beta-silicon nitride (space group P63/m), (0001) surface, 4.4 Å thick film
functional: DFT (PBE)
ionization potential: 5.84 eV

magnesium telluride (MgTe), (10-10) slab, ≈12 Å thick, Te → S substitution at the outermost Te sites
functional: HSE06@PBE
ionization potential: 6.19 eV

gallium nitride (GaN), (10-10) slab, ≈8 Å thick, Ga → Al substitution at the outermost Ga sites
functional: DFT (PBEsol)
ionization potential: 5.48 eV

monoclinic MoSTe (space group Cm), nanosheet, 2 layers thick
functional: PBE+D3(BJ)
ionization potential: 4.95 eV

alpha-cristobalite silica, (001) surface, 5.3 Å thick film
functional: PBE+D3
ionization potential: 7.77 eV
expt.: SiO2 (amorphous): ionisation energy 9.4 eV

orthorhombic ordered Ga0.2Al0.8P (space group Imm2), (100) surface, 3.9 Å thick film
functional: DFT-LDA
ionization potential: 6.13 eV

Pt2SeS3, sheet
functional: DFT (PBE)
remark: doubtful
ionization potential: 6.27 eV

trigonal MgSe3Zn2 (space group P3m1), (11-20) surface, 4.1 Å thick film
functional: DFT-LDA
ionization potential: 6.06 eV

alpha-SnO (space group P4/nmm), sheet, 3 layers
functional: DFT (PBEsol)
ionization potential: 4.36 eV
expt.: SnO (P4/nmm): ionisation energy 4.65 eV (film, p-type, measured in air, photoelectron spectroscopy in air)

CdAs (space group Pbca), (010) surface, 7.8 Å film
functional: DFT (PBEsol)
ionization potential: 4.61 eV

cubic magnesium oxide (MgO) (space group Fm-3m), (001) surface, 12.6 Å thick film
functional: HSE03
ionization potential: 6.19 eV
expt.: MgO (Fm-3m): ionisation energy 6.7 eV (MIES)

Ge4H, nanosheet, outermost H replaced by F
functional: optB88-vdW
ionization potential: 7.29 eV